Computed values

With GW (G0W0 from PBEsol), we obtain for MoSTe (R3m) a theoretical direct gap Eg,dir of 1.892 eV.
Calculations on InAlPAs (Pmm2) (under 1 GPa) with HSE yield a theoretical direct gap Eg,dir of 1.676 eV.
Calculations on AlGaMgO4 (R3m) with r²SCAN yield a theoretical direct gap Eg,dir of 3.648 eV.
With HSE06@PBE, we obtain for CaBr2 (Pnnm) (same cell size and shape as CaCl2) a theoretical direct gap Eg,dir of 5.730 eV.